Calculated properties

When BeMg3Se2Te2 in Pmm2 is calculated with r2SCAN+rVV10, the volume is 26.9 Å³ per atom.

When ScNiF6 in R-3 is calculated with DFT-r2SCAN, the magnetic moment is 0.38 μB per atom.

We ran DFT-PBEsol on LaNiBi2 in P4/nmm (with the lattice vectors of LaPdBi2) and found that its density of states within about 0.2 eV of the Fermi level is 0.714 states/eV per atom.

We ran DFT-r2SCAN on Ti10PbSi in C2/m and found that its formation energy is -0.16 eV per atom.

We ran DFT-HSE06 on Hg3Zn3SeTe5 in P3m1 (under an applied pressure of 1.5 GPa) and found that its calculated band gap is 0.39 eV.

We ran DFT-PBEsol on Ta2NbV3Mn6 in Cmmm (under biaxial strain of +1% in the (010) plane) (remark: without LO-TO splitting) and found that its highest zone-center phonon is 340 cm⁻¹.

When Ag2PbSiS2Se2 in C2 is calculated with DFT-r2SCAN, the static dielectric constant is 27.8.

When NaO2F2 in C2/m is calculated with DFT-r2SCAN, the volume is 12.5 Å³ per atom.